Simulation summary

| Formula | Symmetry | System | Theory | Density of states within about 0.2 eV of the Fermi energy [states/eV per atom] |
|---|---|---|---|---|
| (110) Pt7Sn3 surface | C2/m | 7.6 Å thick film | DFT-PBEsol | 0.488 |